DFT results

monoclinic Nb6CoRu5 (C2/m, #12)
functional: DFT (r2SCAN)
volume: 15.6 A^3/atom

trigonal CoRhAsO6 (P-31c, #163)
functional: r2SCAN+U
volume: 10.2 A^3/atom